Computed values

compound, symmetry, system, theory, result
GeMgPt, Pnma, non-spin-polarized, r²SCAN, rigidity modulus 30 GPa; Young's modulus 82 GPa
Cs2H6HgNi, Fm-3m, -, r2SCAN+rVV10, rigidity modulus 12 GPa; Young's modulus 29 GPa
NaZn4Sb3, P63/mmc, -, r2SCAN+rVV10, rigidity modulus 9 GPa; Young's modulus 26 GPa
NBT, P4mm, -, r2SCAN+rVV10, rigidity modulus 41 GPa
BrLiO4, I-4, -, r²SCAN, rigidity modulus 4 GPa; Young's modulus 10 GPa
GdSiTi, P4/nmm, -, PBE, rigidity modulus 46 GPa; Young's modulus 116 GPa
BaMn2P2, I4/mmm, -, r2SCAN+rVV10, rigidity modulus 39 GPa; Young's modulus 95 GPa
As4Mo5Ni4, I4/m, non-spin-polarized, PBE, rigidity modulus 59 GPa; Young's modulus 162 GPa
BiCsK2, Fm-3m, -, r2SCAN+rVV10, rigidity modulus 10 GPa; Young's modulus 24 GPa
cubic antiperovskite AuCa3N, -, -, r²SCAN, rigidity modulus 32 GPa; Young's modulus 81 GPa
BaF3O2Ta, P4/nmm, -, r2SCAN+rVV10, rigidity modulus 61 GPa; Young's modulus 146 GPa
B4Os4Pb, P4_2/n, -, PBE, rigidity modulus 95 GPa; Young's modulus 251 GPa
Th3InN, Pm-3m, -, r²SCAN, rigidity modulus 46 GPa; Young's modulus 120 GPa
WCoB, Pnma, -, r²SCAN, rigidity modulus 214.5 GPa; Young's modulus 536 GPa
GeScY, I4/mmm, -, r²SCAN, rigidity modulus 54 GPa; Young's modulus 132 GPa
SrPbZr2S6, Pmc21, -, r²SCAN, rigidity modulus 37 GPa; Young's modulus 96 GPa
tetragonal IrV, -, -, r²SCAN, rigidity modulus 137 GPa; Young's modulus 352 GPa
IrPSe, P2_13, -, r²SCAN, rigidity modulus 125 GPa; Young's modulus 306 GPa
NdSbO4, P21/c, -, r2SCAN+rVV10, rigidity modulus 51 GPa; Young's modulus 139 GPa
As2CaCd2, P-3m1, -, r2SCAN+rVV10, rigidity modulus 34 GPa; Young's modulus 85 GPa
Ag2Cl6U, P-3, -, r2SCAN+rVV10, rigidity modulus 11 GPa; Young's modulus 32 GPa
delafossite AgCoO2, R-3m, -, r²SCAN, rigidity modulus 58 GPa; Young's modulus 158 GPa
tribarium tungstate, P2_1/c, -, r²SCAN, rigidity modulus 31.9 GPa; Young's modulus 87 GPa
TeTi3, I4/mcm, -, r²SCAN, rigidity modulus 40.7 GPa; Young's modulus 109 GPa